| crystal | symmetry | system | method | remark | result |
|---|---|---|---|---|---|
| TiVRuSn | No. 216 | (110) face, 4.4 Å slab | vdW-DF-cx | doubtful: it includes the strain energy of another functional's geometry | surface energy 2.09 J m⁻² |
| Ta₃MnRu₂ | No. 123 | (110) face, 6.4 Å slab | r²SCAN+rVV10 | - | density of states N(E) averaged over approximately EF ± 0.2 eV 0.760 states/eV per atom |
| Ti2Pt3Cu3 | R32 | - | HSE06 | - | calculated band gap 0.00 eV |
| Pt₃Cu₂Al₃ | No. 99 | Au_Cu center (next to 8 Al and 4 Pt), 1/8 substitution | r²SCAN | - | a-axis lattice constant 3.947 Å; c lattice constant 7.442 Å; mean distance between the dopant and its 12 nearest neighbours 2.815 Å; change in average atomic volume 1.454 % |
| Ni2SnSb | Pmmn | Cd substituting for Sb, 1 in 8 | vdW-DF2 | - | density of states N(E) averaged over approximately EF ± 0.4 eV 0.496 states/eV per atom |
| GdPS | No. 62 | Se_S center (site 2 of 2), 1/16 substitution | PBEsol | - | a-axis lattice constant 5.359 Å; unit-cell parameter b 5.316 Å; c lattice constant 16.59 Å; mean distance between the dopant and its 5 nearest neighbours 2.844 Å; change in average atomic volume 0.522 % |
| GeO | Pca21 | sheet, 2 layers | LDA | - | electron effective mass m* 0.88 m_0 |
| K3TiTa2O9 | P-3m1 | neutral Ti-on-Ta antisite, 30-atom cell | r²SCAN+D3(BJ) | - | density of states N(E) averaged over approximately EF ± 0.4 eV 0.438 states/eV per atom |
| Ag₅Al₃ | - | (100) slab, ~9 Å thick ({103} of the parent tetragonal lattice), outermost Ag replaced by Au | PBEsol | - | electron work function 4.59 eV |
| CsRbPdSe₂ | No. 44 | (010) face, 11.4 Å slab | HSE06 | - | average nearest-neighbour interatomic distance 2.867 Å; geometric slab thickness excluding atomic radii 10.72 Å; min. internuclear distance 2.506 Å |
| Sc₄Ru₃Ga | No. 166 | (101̄0) face, 3.9 Å slab | WC | - | density of states N(E) averaged over approximately EF ± 0.2 eV 0.716 states/eV per atom |
| In₃Ga₂P₃Sb₂ | No. 8 | Al_Ga center (next to 2 P and 2 Sb), 1/6 substitution | HSE06 | - | calculated largest gap near EF 0.724 eV; calculated highest occupied to lowest unoccupied eigenvalue gap 0.724 eV |
| V₆SnGe | No. 200 | Sb_Sn center, 1/4 substitution | HSE06 | - | ΔE_sub -0.96 eV |
| Mg₆S₅Se | No. 21 | - | HSE06 | - | electron effective mass m* 0.26 m_0 |
| Pt₃B₂ | No. 167 | - | PET-OMAD-S (machine-learned potential) | - | bulk modulus K 256 GPa |
| MnTa2F12 | P-1 | sheet, 2 layers | HSE06 | - | IP 9.01 eV |
| Pt7AlGe2 | I4/mmm | (100) surface, 4.0 Å film | HSE06 | - | density of states N(E) averaged over approximately EF ± 0.2 eV 0.380 states/eV per atom |
| HgZnS₂ | No. 160 | Zn_Hg× center, simulation box of 28 atoms | r²SCANh | - | calculated largest gap near EF 1.525 eV; calculated highest occupied to lowest unoccupied eigenvalue gap 1.525 eV |
| Mg₆Ir | No. 63 | - | r²SCAN+rVV10 | - | density of states N(E) averaged over approximately EF ± 0.4 eV 0.423 states/eV per atom |
| Sn₄PtS₁₀ | No. 164 | Pt_Sn× center (site 2 of 2), supercell size: 45 atoms, reference: pure elements | PBEsol | doubtful: it includes the strain energy of another functional's geometry | E_f -0.71 eV |
| Ba5P4 | Cmce | Si substituting for P (next to 1 P), 1 in 16 | HSE06 | doubtful | calculated largest gap near EF 0.706 eV |
| Sr₂Pd₄Zn₅ | No. 69 | In_Zn center (site 3 of 3), 1/15 substitution | r²SCAN | - | a-axis lattice constant 5.516 Å; unit-cell parameter b 9.842 Å; c lattice constant 16.05 Å; mean distance between the dopant and its 6 nearest neighbours 2.715 Å; change in average atomic volume 1.575 % |
| rock salt indium monoselenide | No. 225 | (001) face, 17.4 Å slab | r²SCAN+SOC | - | surface energy 0.24 J m⁻² |
| PbO₂ (lead(IV) oxide) | No. 62 | Ru_Pb center, 1/8 substitution | PBEsol | - | density of states N(E) averaged over approximately EF ± 0.4 eV 0.171 states/eV per atom |